Relaxed structures from a DFT study of interstitial N at the threading edge (a-type) dislocation in GaN (P63mc)

They can include metastable forms and reference structures, such as a clean host or a free molecule. Learned potentials proposed many of the starting structures, and made any amorphous part.

The defect in the dipole's cell (Ga340N341, net moment 1 μB), relaxed in r2SCAN:
681
Lattice="27.1075 0 -0.0001 1.6682 27.6389 -0.0003 0 0 10.3674" pbc="T T T"
Ga 22.8 0.196 0
Ga 26.203 0.35 0.005
Ga 2.507 0.534 0.004
Ga 5.908 0.692 0.002
Ga 24.452 2.943 -0.001
Ga 0.717 3.086 0.001
Ga 4.135 3.284 0.001
Ga 7.597 3.464 0
Ga 24.296 8.399 0
Ga 27.408 8.515 0.002
Ga 3.331 8.729 0.001
Ga 22.711 11.144 0.001
Ga 25.773 11.236 0.004
Ga 1.668 11.454 0.002
Ga 24.231 13.942 0.005
Ga 27.214 14.183 0.007
Ga 3.077 14.454 0.003
Ga 6.107 14.622 -0.001
Ga 25.654 16.897 0.024
Ga 1.519 17.171 0.012
Ga 4.557 17.344 0.006
Ga 7.64 17.414 0.001
Ga 24.018 19.603 0.043
Ga 26.964 19.887 0.026
Ga 2.927 20.057 0.013
Ga 6.056 20.155 0.005
Ga 9.203 20.173 0
Ga 20.566 22.517 0.021
Ga 28.155 22.69 0.021
Ga 4.341 22.838 0.007
Ga 7.604 22.907 0.001
Ga 22.802 25.058 0.007
Ga 26.25 25.243 0.018
Ga 2.555 25.437 0.008
Ga 5.922 25.582 0.003
Ga 9.247 25.63 0
Ga 21.292 19.219 0.054
Ga 24.796 22.465 0.074
N 18.031 8.445 1.945
N 21.159 8.378 1.947
N 24.297 8.404 1.949
N 27.41 8.528 1.949
N 14.943 8.596 1.943
N 3.336 8.751 1.941
N 11.931 8.812 1.933
N 6.16 9.158 1.893
N 9.117 9.199 1.885
N 19.643 11.19 1.937
N 22.708 11.157 1.94
N 16.614 11.349 1.938
N 25.762 11.254 1.944
N 1.652 11.479 1.943
N 13.624 11.56 1.935
N 4.586 11.789 1.927
N 10.691 11.837 1.92
N 7.633 11.933 1.919
N 21.182 13.921 1.926
N 24.216 13.964 1.936
N 18.187 14.094 1.93
N 27.188 14.216 1.946
N 15.208 14.32 1.934
N 3.053 14.479 1.941
N 12.229 14.539 1.932
N 6.095 14.638 1.935
N 9.18 14.657 1.932
N 22.693 16.618 1.903
N 19.742 16.812 1.913
N 16.786 17.076 1.929
N 13.785 17.272 1.935
N 4.546 17.357 1.946
N 7.637 17.423 1.942
N 10.731 17.393 1.939
N 21.305 19.495 1.888
N 18.445 19.81 1.915
N 15.424 19.996 1.933
N 12.334 20.119 1.941
N 9.201 20.174 1.946
N 20.819 22.352 1.917
N 17.402 22.611 1.939
N 14.109 22.786 1.948
N 19.442 0.162 1.966
N 22.794 0.17 1.969
N 16.06 0.3 1.961
N 26.204 0.321 1.968
N 2.506 0.501 1.968
N 12.662 0.499 1.962
N 5.907 0.67 1.971
N 9.271 0.673 1.968
N 17.812 2.928 1.959
N 21.126 2.878 1.961
N 24.449 2.92 1.963
N 0.718 3.058 1.965
N 14.458 3.071 1.96
N 4.135 3.251 1.969
N 11.053 3.273 1.966
N 7.597 3.453 1.981
N 19.514 5.628 1.955
N 22.768 5.616 1.957
N 16.25 5.719 1.956
N 26.045 5.685 1.96
N 2.265 5.841 1.964
N 12.94 5.885 1.96
N 5.68 6.113 1.975
N 9.53 6.161 1.971
N 25.618 16.948 1.956
N 1.499 17.196 1.951
N 23.938 19.684 1.969
N 26.95 19.905 1.96
N 2.922 20.06 1.954
N 6.054 20.155 1.95
N 24.821 22.471 1.988
N 28.157 22.67 1.975
N 4.341 22.821 1.962
N 7.604 22.894 1.957
N 10.853 22.882 1.953
N 22.784 25.029 1.976
N 19.336 25.155 1.956
N 26.259 25.228 1.978
N 2.558 25.407 1.968
N 15.925 25.374 1.955
N 12.567 25.546 1.958
N 5.921 25.558 1.965
N 9.246 25.611 1.962
Ga 22.376 21.091 2.369
Ga 19.46 2.018 2.59
Ga 22.792 2.021 2.592
Ga 16.105 2.147 2.589
Ga 26.166 2.156 2.595
Ga 2.463 2.337 2.598
Ga 12.715 2.342 2.591
Ga 5.894 2.526 2.599
Ga 9.297 2.533 2.596
Ga 21.137 4.721 2.591
Ga 17.861 4.772 2.589
Ga 24.42 4.761 2.592
Ga 0.636 4.89 2.595
Ga 14.554 4.91 2.588
Ga 4.027 5.083 2.6
Ga 11.171 5.113 2.593
Ga 7.586 5.316 2.635
Ga 19.574 7.469 2.591
Ga 22.736 7.455 2.593
Ga 25.895 7.521 2.595
Ga 16.434 7.558 2.59
Ga 1.908 7.662 2.597
Ga 13.342 7.709 2.59
Ga 4.933 7.876 2.597
Ga 10.342 7.918 2.591
Ga 21.167 10.21 2.592
Ga 24.263 10.237 2.595
Ga 18.083 10.281 2.59
Ga 15.049 10.439 2.588
Ga 27.33 10.363 2.597
Ga 3.226 10.59 2.592
Ga 12.058 10.651 2.585
Ga 6.144 10.952 2.59
Ga 9.142 10.984 2.586
Ga 19.641 13.012 2.588
Ga 22.71 12.976 2.592
Ga 25.769 13.079 2.597
Ga 16.631 13.187 2.585
Ga 1.649 13.321 2.594
Ga 13.649 13.403 2.584
Ga 4.615 13.601 2.594
Ga 10.676 13.646 2.588
Ga 7.643 13.731 2.59
Ga 21.171 15.72 2.586
Ga 24.243 15.768 2.598
Ga 18.187 15.922 2.581
Ga 27.194 16.058 2.598
Ga 15.223 16.162 2.582
Ga 3.068 16.307 2.598
Ga 12.226 16.365 2.587
Ga 6.108 16.456 2.594
Ga 9.177 16.474 2.591
Ga 22.715 18.37 2.587
Ga 19.776 18.623 2.588
Ga 25.534 18.806 2.598
Ga 16.868 18.918 2.58
Ga 1.428 19.033 2.603
Ga 13.842 19.106 2.585
Ga 4.512 19.186 2.596
Ga 10.753 19.222 2.588
Ga 7.632 19.25 2.592
Ga 18.961 21.582 2.571
Ga 26.514 21.715 2.583
Ga 15.691 21.815 2.576
Ga 2.734 21.884 2.593
Ga 12.451 21.948 2.583
Ga 5.99 21.985 2.592
Ga 9.224 22.006 2.588
Ga 21.033 24.223 2.582
Ga 24.581 24.247 2.592
Ga 17.568 24.441 2.581
Ga 28.006 24.496 2.593
Ga 14.203 24.62 2.583
Ga 4.272 24.653 2.593
Ga 7.594 24.73 2.591
Ga 10.89 24.719 2.588
Ga 22.788 26.906 2.591
Ga 19.39 27.015 2.585
Ga 26.201 27.056 2.595
Ga 2.506 27.239 2.596
Ga 15.985 27.214 2.586
Ga 5.904 27.4 2.594
Ga 12.601 27.391 2.589
Ga 9.256 27.458 2.592
Ga 7.651 8.446 2.718
N 22.12 21.234 4.427
N 21.138 4.737 4.548
N 17.863 4.789 4.547
N 14.56 4.931 4.547
N 19.577 7.469 4.538
N 22.735 7.457 4.54
N 25.889 7.521 4.54
N 16.444 7.553 4.535
N 1.893 7.654 4.536
N 13.365 7.696 4.529
N 4.904 7.851 4.526
N 10.382 7.89 4.519
N 7.658 8.151 4.511
N 21.166 10.203 4.533
N 24.267 10.227 4.536
N 18.079 10.269 4.531
N 27.34 10.346 4.536
N 15.044 10.42 4.529
N 3.241 10.566 4.532
N 12.053 10.631 4.525
N 6.163 10.906 4.508
N 9.131 10.943 4.503
N 19.635 12.999 4.524
N 22.715 12.963 4.528
N 25.787 13.057 4.533
N 16.62 13.166 4.525
N 1.678 13.287 4.534
N 13.636 13.38 4.527
N 4.637 13.575 4.526
N 10.664 13.623 4.52
N 7.647 13.709 4.519
N 21.175 15.708 4.511
N 24.258 15.745 4.526
N 18.182 15.904 4.515
N 27.238 16.003 4.535
N 15.216 16.141 4.525
N 3.091 16.283 4.537
N 12.217 16.347 4.527
N 6.118 16.44 4.532
N 9.176 16.46 4.529
N 22.722 18.368 4.492
N 19.802 18.605 4.494
N 25.644 18.686 4.526
N 16.883 18.899 4.521
N 1.458 19.009 4.548
N 13.847 19.092 4.531
N 4.524 19.176 4.542
N 7.637 19.244 4.539
N 10.755 19.213 4.535
N 18.969 21.606 4.521
N 15.696 21.82 4.538
N 9.225 22.012 4.546
N 12.454 21.952 4.542
N 21.002 24.278 4.542
N 17.568 24.469 4.546
N 14.203 24.639 4.547
N 19.381 27.06 4.549
N 19.459 2.044 4.554
N 22.795 2.048 4.556
N 16.102 2.179 4.55
N 26.167 2.188 4.557
N 2.464 2.371 4.56
N 12.714 2.372 4.555
N 5.897 2.55 4.569
N 9.295 2.555 4.566
N 24.419 4.78 4.55
N 0.632 4.914 4.553
N 4.024 5.111 4.562
N 11.177 5.138 4.557
N 7.593 5.327 4.593
N 26.567 21.697 4.57
N 2.741 21.89 4.556
N 5.992 21.992 4.55
N 24.571 24.328 4.576
N 28.008 24.526 4.563
N 4.274 24.677 4.558
N 7.595 24.749 4.553
N 10.891 24.735 4.55
N 22.786 26.937 4.564
N 26.202 27.096 4.562
N 15.982 27.247 4.55
N 2.509 27.275 4.56
N 5.908 27.428 4.56
N 12.599 27.416 4.555
N 9.257 27.48 4.558
N 23.439 21.235 4.84
Ga 19.44 0.194 5.18
Ga 22.799 0.201 5.186
Ga 16.052 0.34 5.179
Ga 26.205 0.354 5.189
Ga 2.508 0.534 5.187
Ga 12.658 0.531 5.18
Ga 5.908 0.692 5.185
Ga 9.271 0.695 5.182
Ga 21.128 2.899 5.181
Ga 24.452 2.945 5.183
Ga 17.811 2.952 5.179
Ga 0.718 3.087 5.185
Ga 14.456 3.102 5.178
Ga 4.135 3.284 5.184
Ga 11.052 3.307 5.179
Ga 7.597 3.464 5.183
Ga 19.516 5.638 5.178
Ga 22.768 5.627 5.181
Ga 16.254 5.728 5.175
Ga 26.042 5.697 5.181
Ga 2.258 5.853 5.177
Ga 12.946 5.896 5.169
Ga 5.682 6.136 5.172
Ga 9.524 6.192 5.167
Ga 18.032 8.437 5.18
Ga 21.159 8.374 5.182
Ga 24.296 8.399 5.184
Ga 27.408 8.515 5.186
Ga 14.949 8.581 5.178
Ga 3.332 8.728 5.184
Ga 11.942 8.789 5.177
Ga 6.197 9.1 5.163
Ga 9.093 9.143 5.157
Ga 22.71 11.144 5.185
Ga 19.638 11.178 5.181
Ga 25.773 11.235 5.188
Ga 16.606 11.33 5.178
Ga 1.67 11.451 5.185
Ga 13.616 11.537 5.176
Ga 4.611 11.758 5.179
Ga 10.675 11.808 5.174
Ga 7.638 11.908 5.175
Ga 21.181 13.908 5.182
Ga 24.229 13.942 5.19
Ga 18.176 14.075 5.175
Ga 27.22 14.173 5.188
Ga 15.195 14.296 5.175
Ga 3.078 14.453 5.186
Ga 12.215 14.517 5.178
Ga 6.108 14.622 5.183
Ga 9.177 14.641 5.18
Ga 22.703 16.613 5.192
Ga 19.742 16.792 5.175
Ga 25.672 16.866 5.19
Ga 16.781 17.054 5.173
Ga 1.524 17.169 5.193
Ga 4.56 17.344 5.189
Ga 13.779 17.252 5.178
Ga 7.642 17.414 5.184
Ga 10.728 17.381 5.182
Ga 24.087 19.442 5.237
Ga 21.345 19.463 5.206
Ga 18.473 19.794 5.176
Ga 26.975 19.879 5.206
Ga 15.438 19.983 5.177
Ga 2.933 20.057 5.193
Ga 12.34 20.113 5.18
Ga 6.059 20.155 5.188
Ga 9.205 20.173 5.184
Ga 20.685 22.456 5.216
Ga 24.88 22.525 5.202
Ga 17.394 22.629 5.175
Ga 28.16 22.691 5.184
Ga 4.341 22.838 5.187
Ga 14.11 22.797 5.176
Ga 7.604 22.907 5.184
Ga 10.854 22.893 5.18
Ga 22.781 25.069 5.194
Ga 19.322 25.217 5.184
Ga 26.258 25.261 5.193
Ga 2.556 25.438 5.19
Ga 15.921 25.406 5.177
Ga 5.922 25.582 5.186
Ga 9.247 25.63 5.183
Ga 12.566 25.567 5.179
N 19.441 0.168 7.148
N 16.048 0.32 7.144
N 12.659 0.503 7.145
N 17.812 2.931 7.144
N 21.127 2.879 7.144
N 24.449 2.917 7.147
N 0.716 3.055 7.149
N 14.453 3.078 7.143
N 11.052 3.276 7.149
N 19.514 5.629 7.139
N 22.769 5.616 7.14
N 16.249 5.72 7.139
N 26.045 5.683 7.144
N 2.264 5.839 7.148
N 12.938 5.888 7.143
N 18.032 8.446 7.129
N 21.16 8.378 7.131
N 24.297 8.403 7.133
N 27.41 8.525 7.132
N 14.943 8.597 7.126
N 3.337 8.747 7.125
N 11.931 8.813 7.117
N 6.161 9.156 7.076
N 9.117 9.199 7.069
N 19.644 11.192 7.121
N 22.709 11.157 7.124
N 16.614 11.348 7.121
N 25.764 11.25 7.127
N 1.657 11.472 7.126
N 13.624 11.56 7.119
N 4.587 11.786 7.11
N 10.691 11.837 7.104
N 7.634 11.932 7.102
N 21.186 13.925 7.112
N 24.219 13.962 7.12
N 18.185 14.091 7.113
N 27.2 14.196 7.128
N 15.207 14.32 7.118
N 3.057 14.474 7.124
N 12.229 14.539 7.116
N 6.098 14.637 7.119
N 9.181 14.657 7.116
N 22.709 16.636 7.105
N 19.736 16.803 7.101
N 25.658 16.898 7.127
N 16.783 17.078 7.114
N 1.511 17.186 7.134
N 13.784 17.271 7.118
N 4.553 17.357 7.129
N 7.64 17.423 7.125
N 10.731 17.393 7.122
N 21.331 19.534 7.075
N 24.095 19.534 7.141
N 18.441 19.825 7.106
N 26.986 19.884 7.145
N 15.421 19.995 7.117
N 2.941 20.062 7.136
N 12.334 20.118 7.125
N 6.061 20.156 7.133
N 9.204 20.175 7.13
N 20.623 22.459 7.1
N 17.367 22.616 7.131
N 28.182 22.678 7.144
N 4.349 22.824 7.143
N 14.098 22.787 7.132
N 7.606 22.896 7.14
N 10.851 22.883 7.136
N 19.302 25.213 7.147
N 15.915 25.383 7.139
N 12.564 25.548 7.142
N 5.922 25.56 7.148
N 9.246 25.612 7.146
N 22.793 0.164 7.154
N 26.2 0.314 7.152
N 2.506 0.5 7.151
N 5.907 0.67 7.154
N 9.27 0.675 7.152
N 4.134 3.25 7.153
N 7.596 3.454 7.165
N 5.68 6.112 7.159
N 9.529 6.162 7.155
N 24.877 22.46 7.162
N 22.777 25.016 7.166
N 26.252 25.209 7.158
N 2.558 25.407 7.151
Ga 22.665 18.433 7.742
Ga 19.826 18.652 7.705
Ga 19.002 21.622 7.705
Ga 20.973 24.199 7.739
Ga 17.563 24.446 7.749
Ga 19.461 2.021 7.773
Ga 22.791 2.018 7.776
Ga 16.1 2.158 7.772
Ga 26.164 2.152 7.779
Ga 2.462 2.336 7.782
Ga 12.713 2.345 7.775
Ga 5.894 2.526 7.783
Ga 9.296 2.534 7.78
Ga 21.138 4.722 7.774
Ga 17.861 4.775 7.772
Ga 24.42 4.759 7.776
Ga 0.635 4.888 7.778
Ga 14.552 4.915 7.772
Ga 4.026 5.083 7.783
Ga 11.17 5.115 7.777
Ga 7.586 5.317 7.819
Ga 19.575 7.469 7.775
Ga 22.736 7.455 7.777
Ga 25.895 7.52 7.779
Ga 16.434 7.559 7.774
Ga 1.908 7.66 7.781
Ga 13.342 7.71 7.774
Ga 4.934 7.875 7.781
Ga 10.342 7.919 7.774
Ga 21.167 10.211 7.775
Ga 24.263 10.236 7.779
Ga 18.084 10.282 7.773
Ga 15.048 10.439 7.771
Ga 27.331 10.361 7.78
Ga 3.229 10.586 7.777
Ga 12.058 10.652 7.769
Ga 6.146 10.95 7.773
Ga 9.143 10.984 7.77
Ga 19.643 13.016 7.769
Ga 22.712 12.977 7.774
Ga 25.771 13.075 7.78
Ga 16.63 13.186 7.767
Ga 1.658 13.309 7.779
Ga 13.649 13.403 7.767
Ga 4.619 13.599 7.778
Ga 10.676 13.646 7.772
Ga 7.644 13.73 7.774
Ga 21.178 15.733 7.76
Ga 24.247 15.77 7.778
Ga 18.186 15.923 7.756
Ga 27.22 16.025 7.787
Ga 15.223 16.164 7.764
Ga 3.079 16.301 7.782
Ga 12.225 16.365 7.77
Ga 6.112 16.455 7.778
Ga 9.179 16.474 7.774
Ga 25.639 18.702 7.825
Ga 16.879 18.924 7.758
Ga 1.467 19.02 7.79
Ga 13.843 19.105 7.766
Ga 4.525 19.185 7.782
Ga 7.637 19.25 7.776
Ga 10.754 19.221 7.772
Ga 26.638 21.69 7.801
Ga 15.686 21.819 7.751
Ga 2.757 21.884 7.781
Ga 12.448 21.949 7.765
Ga 5.996 21.985 7.776
Ga 9.224 22.006 7.772
Ga 24.579 24.282 7.799
Ga 28.015 24.499 7.784
Ga 14.2 24.621 7.764
Ga 4.275 24.655 7.778
Ga 7.594 24.731 7.775
Ga 10.889 24.72 7.771
Ga 22.779 26.899 7.773
Ga 19.376 27.04 7.765
Ga 26.198 27.05 7.781
Ga 2.507 27.239 7.781
Ga 15.982 27.22 7.768
Ga 5.905 27.401 7.778
Ga 12.6 27.392 7.772
Ga 9.256 27.458 7.776
Ga 7.652 8.445 7.901
Ga 23.587 21.212 7.885
N 19.46 2.042 9.738
N 22.794 2.044 9.74
N 16.102 2.18 9.736
N 26.166 2.185 9.74
N 2.464 2.371 9.744
N 12.714 2.373 9.739
N 21.139 4.736 9.732
N 17.864 4.789 9.731
N 24.419 4.779 9.734
N 0.631 4.913 9.736
N 14.56 4.931 9.732
N 4.024 5.111 9.745
N 11.177 5.137 9.741
N 19.578 7.469 9.722
N 22.735 7.457 9.724
N 25.889 7.521 9.724
N 16.444 7.553 9.718
N 1.892 7.654 9.719
N 13.364 7.695 9.713
N 4.903 7.852 9.71
N 10.381 7.89 9.702
N 7.657 8.151 9.695
N 21.166 10.203 9.717
N 24.267 10.227 9.72
N 18.078 10.267 9.714
N 27.339 10.346 9.72
N 15.042 10.418 9.713
N 3.239 10.568 9.716
N 12.052 10.63 9.709
N 6.162 10.906 9.692
N 9.13 10.943 9.686
N 19.633 12.997 9.707
N 22.716 12.964 9.712
N 25.788 13.058 9.717
N 16.613 13.16 9.708
N 1.673 13.292 9.72
N 13.633 13.379 9.71
N 4.636 13.575 9.71
N 10.662 13.622 9.704
N 7.646 13.709 9.703
N 21.173 15.706 9.693
N 24.267 15.747 9.707
N 18.16 15.887 9.696
N 27.222 16.017 9.727
N 15.209 16.14 9.709
N 3.088 16.283 9.722
N 12.214 16.346 9.711
N 6.116 16.44 9.716
N 9.174 16.46 9.713
N 22.733 18.379 9.664
N 19.751 18.571 9.652
N 16.873 18.9 9.704
N 1.45 19.007 9.733
N 13.842 19.091 9.714
N 4.52 19.176 9.728
N 7.635 19.244 9.723
N 10.753 19.213 9.719
N 18.979 21.6 9.715
N 15.694 21.817 9.722
N 2.743 21.891 9.742
N 5.993 21.992 9.734
N 9.225 22.012 9.73
N 12.454 21.952 9.726
N 20.999 24.254 9.731
N 17.564 24.468 9.726
N 28.009 24.525 9.747
N 14.202 24.639 9.731
N 4.275 24.677 9.742
N 7.595 24.749 9.737
N 10.891 24.735 9.734
N 22.782 26.928 9.747
N 19.383 27.064 9.737
N 26.201 27.086 9.745
N 15.982 27.247 9.735
N 2.509 27.274 9.744
N 5.908 27.428 9.744
N 12.599 27.416 9.739
N 9.257 27.48 9.742
N 5.897 2.55 9.752
N 9.295 2.555 9.75
N 7.593 5.327 9.777
N 25.594 18.719 9.751
N 23.367 21.311 9.752
N 26.586 21.7 9.753
N 24.573 24.313 9.757
Ga 6.197 9.1 10.347
Ga 9.092 9.143 10.341
Ga 19.714 16.747 10.35
Ga 17.373 22.635 10.349
Ga 19.444 0.193 10.366
Ga 16.05 0.343 10.364
Ga 12.658 0.532 10.364
Ga 9.271 0.695 10.366
Ga 21.128 2.898 10.365
Ga 17.812 2.952 10.362
Ga 14.456 3.102 10.362
Ga 11.052 3.307 10.363
Ga 19.516 5.637 10.362
Ga 22.768 5.626 10.364
Ga 16.254 5.728 10.359
Ga 26.042 5.697 10.364
Ga 2.258 5.853 10.361
Ga 12.946 5.896 10.353
Ga 5.682 6.136 10.356
Ga 9.524 6.191 10.351
Ga 18.032 8.436 10.363
Ga 21.159 8.374 10.365
Ga 14.948 8.579 10.362
Ga 11.941 8.789 10.361
Ga 19.637 11.176 10.364
Ga 16.604 11.326 10.362
Ga 13.615 11.536 10.36
Ga 4.61 11.759 10.363
Ga 10.674 11.808 10.358
Ga 7.637 11.908 10.358
Ga 21.181 13.903 10.363
Ga 18.168 14.061 10.359
Ga 15.192 14.294 10.358
Ga 12.213 14.516 10.362
Ga 9.175 14.641 10.364
Ga 22.714 16.601 10.355
Ga 16.772 17.052 10.354
Ga 13.774 17.252 10.362
Ga 10.725 17.381 10.365
Ga 18.457 19.786 10.35
Ga 15.43 19.981 10.359
Ga 12.336 20.113 10.364
Ga 14.107 22.798 10.359
Ga 10.854 22.893 10.364
Ga 19.302 25.231 10.359
Ga 15.917 25.408 10.359
Ga 12.565 25.568 10.363
